First-principles data

Calculations on an O atom (bonded to 2 In and 1 Ga at 1.88 to 2.24 Å) in amorphous InGaZnO4 (cooled at 270 K/ps) (defect-free, quenched sample 1) with r2SCAN with semicore states (remark: such values missed their lab check; a learned potential made the glass; the sign means little, as η is near 1) yield a ¹⁷O quadrupolar coupling constant C_Q of -2.82 MHz.